{"formula": "NbBiCl", "sg": "P3m1", "case": "isolated sheet, 1L nanosheet", "xc": "DFT-PBE", "remark": "doubtful", "work function [eV]": 3.75}
{"formula": "BiSbSeS₂", "sg": "R3m", "xc": "HSE06+D3(BJ)-ATM", "theoretical band gap [eV]": 0.62}
{"formula": "rock-salt TiN", "sg": "Fm-3m", "case": "(110)-oriented surface, film thickness 4.5 Å", "xc": "DFT-PBEsol", "mean distance to the nearest neighbour [Å]": 2.043, "distance between the film's outermost nuclei [Å]": 2.932, "shortest distance between two atoms [Å]": 1.997}
{"formula": "zinc-blende Sn₀.₅Ge₀.₅", "case": "(110)-oriented surface, 6.6 Å thick hydrogen-passivated film", "xc": "DFT-PBE", "ionization energy [eV]": 4.66}